DFT results

r2SCAN predicts that interstitial germanium (Ge(i)) diffusion in aluminium nitride (space group P63mc) (wurtzite, net charge +4) (remark: In r2SCAN a form with the displaced host atom further from the guest, or the host further rearranged, lies up to 0.5 eV below the lowest compact form) has a migration energy barrier E_m parallel to the (0 0 1) plane of 2.42 eV and an upper bound on the 3D migration barrier of 2.76 eV. HSE06 gives interstitial hydrogen (H(i)) diffusion in gallia (β-phase, singly positive) (remark: this method missed its lab check) a migration barrier along [0 1 0] of 0.37 eV. RPA+ on HSE06's orbitals gives As migration by the interstitial mechanism in GaP (zinc-blende, charge -1) a three-dimensional diffusion barrier of 1.05 eV. r2SCAN predicts that vacancy-mediated yttrium diffusion on the zirconium sublattice in zirconium oxide (space group P42/nmc) (tetragonal, net charge -5) (remark: r2SCAN's barrier changed by -0.88 eV from the smaller supercell to the larger, so it may not be converged in the cell's size; The guest and the vacancy have formal charges of one sign, so they may repel, and be kept together only by the definition; With this defect the whole of the smaller supercell can distort from the tetragonal structure, and fall in r2SCAN by 0.9 eV; The lowest form's or the saddle's largest moves, in the smaller cell and then in HSE06, add up to over 0.8 Å, so HSE06's value is less sure) has a migration energy barrier E_m parallel to the (0 0 1) plane of 3.20 eV and a highest TS energy among impurity hops of 3.20 eV.